Computed values

monoclinic niobium ditelluride, (100) in-plane biaxial strain of -1.5%, no out-of-plane cell relaxation / PET-OMat-S (machine-learned potential) / energy relative to the unstrained cell 3.592 meV/atom / mean in-plane stress, positive in tension -1.499 GPa
epsilon-SnAg3 (space group Pmmn), +4.5% shear deformation between [010] and [001] / PET-OMAD-S (machine-learned potential) / energy relative to the unstrained cell 2.213 meV/atom / shear stress 0.980 GPa